DFT results

Task: estimate the vdW-DF3-opt2 result for KRhSe2 in R-3m.
Answer: formation energy -0.7 eV per atom

Q: What does GGA-PBEsol give for ordered In2SnTe0.5S0.5 in No. 82?
A: The formation energy is -0.1 eV per atom.

Task: estimate the PET-OMat-S (machine-learned potential) result for IrSi2 in No. 225.
Answer: formation energy -0.5 eV per atom

Task: estimate the SCAN result for Ca2LaFeO6 in No. 225 (remark: not the ground state).
Answer: formation energy -2.5 eV per atom

Task: estimate the r2SCAN meta-GGA result for TaVN2 in P321.
Answer: formation energy -1.3 eV per atom

Task: estimate the OFR2 result for Ta6BSi2 in P-62m.
Answer: formation energy -0.4 eV per atom

Task: estimate the HSE06 hybrid DFT result for MnPd5 in No. 189 (remark: not the ground state).
Answer: formation energy -0.4 eV per atom

Task: estimate the HSE06+D3(BJ) result for ScSbSe3 in P21/m.
Answer: formation energy -1.1 eV per atom

Task: estimate the r2SCAN meta-GGA result for In3BP4 in No. 115.
Answer: formation energy -0.1 eV per atom

Task: estimate the PET-OMAD-S (machine-learned potential) result for GaAlAsBi in No. 156.
Answer: formation energy -0.1 eV per atom

Task: estimate the GAM result for In3AlAs2Sb2 in Pmm2.
Answer: formation energy 0.0 eV per atom

Task: estimate the PET-MAD-S 1.6 (machine-learned potential) result for Li2PbBr4 in No. 12.
Answer: formation energy -1.5 eV per atom